First-principles data

PbPdF4 (space group I4/mcm) by r²SCAN => slope of Eg versus pressure -22.5 meV/GPa, calculated slope of Eg versus the natural logarithm of volume 1.69 eV, calculated slope of the minimum direct gap vs. ln(V/V0) -0.58 eV, bulk modulus 75.0 GPa
MoGaSr2O6 (space group P21/c, no. 14) by r2SCAN+U => slope of Eg versus pressure -7.1 meV/GPa, calculated slope of Eg versus the natural logarithm of volume 1.24 eV, volume scaling exponent of the magnetic moment 0.30, bulk modulus 175 GPa
AlCr2VO6 (space group R3) by r2SCAN+U => slope of Eg versus pressure -4.1 meV/GPa, calculated slope of Eg versus the natural logarithm of volume 0.97 eV, calculated slope of the minimum direct gap vs. ln(V/V0) 0.87 eV, volume scaling exponent of the magnetic moment 0.26, bulk modulus 236 GPa
Er(HSO4)3 (space group P21/c) by r²SCAN (remark: 4f levels left out) => slope of Eg versus pressure 91.8 meV/GPa, calculated slope of Eg versus the natural logarithm of volume -2.37 eV, calculated slope of the minimum direct gap vs. ln(V/V0) -2.33 eV, bulk modulus 25.8 GPa
SrInAlTe4 (space group P4/nbm) by r2SCAN+rVV10 => slope of Eg versus pressure -23.6 meV/GPa, calculated slope of Eg versus the natural logarithm of volume 0.63 eV, calculated slope of the minimum direct gap vs. ln(V/V0) 0.22 eV, bulk modulus 26.5 GPa
Ag3YTe3 (space group R-3, no. 148) by r2SCAN+rVV10 => slope of Eg versus pressure 6.6 meV/GPa, calculated slope of Eg versus the natural logarithm of volume -0.28 eV, calculated slope of the minimum direct gap vs. ln(V/V0) -0.28 eV, bulk modulus 42.9 GPa
Na3InP2O8 (space group C2/m, no. 12) by r²SCAN => slope of Eg versus pressure 57.3 meV/GPa, calculated slope of Eg versus the natural logarithm of volume -4.59 eV, calculated slope of the minimum direct gap vs. ln(V/V0) -4.59 eV, bulk modulus 80.1 GPa
Cd4CsP3 (space group P4/mmm, no. 123) by r2SCAN+rVV10 => slope of Eg versus pressure -3.7 meV/GPa, calculated slope of Eg versus the natural logarithm of volume 0.13 eV, calculated slope of the minimum direct gap vs. ln(V/V0) 0.13 eV, bulk modulus 34.7 GPa
rutile ZnF2 (space group P42/mnm) by r²SCAN => slope of Eg versus pressure 5.0 meV/GPa, calculated slope of Eg versus the natural logarithm of volume -0.57 eV, calculated slope of the minimum direct gap vs. ln(V/V0) -0.57 eV, bulk modulus 116 GPa [experimental value: bulk modulus 105.2 GPa (adiabatic)]
AlBiO3 (space group R3m, no. 160) by r²SCAN => slope of Eg versus pressure -9.1 meV/GPa, calculated slope of Eg versus the natural logarithm of volume 1.18 eV, calculated slope of the minimum direct gap vs. ln(V/V0) 3.25 eV, bulk modulus 130 GPa
In6Ba4O13 (space group Iba2, no. 45) by r²SCAN => slope of Eg versus pressure -11.2 meV/GPa, calculated slope of Eg versus the natural logarithm of volume 1.28 eV, calculated slope of the minimum direct gap vs. ln(V/V0) 1.29 eV, bulk modulus 114 GPa
IrGd2O6 (space group P212121, no. 19) by r²SCAN => slope of Eg versus pressure -3.7 meV/GPa, calculated slope of Eg versus the natural logarithm of volume 0.51 eV, calculated slope of the minimum direct gap vs. ln(V/V0) 0.73 eV, volume scaling exponent of the magnetic moment 0.05, bulk modulus 139 GPa
Cu(C3H4O3N)2·2H2O (space group P-1, no. 2) by r2SCAN+rVV10 => slope of Eg versus pressure -66.7 meV/GPa, calculated slope of Eg versus the natural logarithm of volume 1.13 eV, calculated slope of the minimum direct gap vs. ln(V/V0) 1.11 eV, bulk modulus 16.9 GPa
CuAgS (space group Pnma, no. 62) by r²SCAN => slope of Eg versus pressure 32.6 meV/GPa, calculated slope of Eg versus the natural logarithm of volume -1.33 eV, calculated slope of the minimum direct gap vs. ln(V/V0) -1.33 eV, bulk modulus 40.9 GPa
PbBaP2O7 (space group Pnma, no. 62) by r²SCAN => slope of Eg versus pressure 50.2 meV/GPa, calculated slope of Eg versus the natural logarithm of volume -3.13 eV, calculated slope of the minimum direct gap vs. ln(V/V0) -3.64 eV, bulk modulus 62.2 GPa
Nb4Co5Sb5 (space group I-4) by r²SCAN => slope of Eg versus pressure 5.2 meV/GPa, calculated slope of Eg versus the natural logarithm of volume -0.79 eV, calculated slope of the minimum direct gap vs. ln(V/V0) -1.08 eV, bulk modulus 152 GPa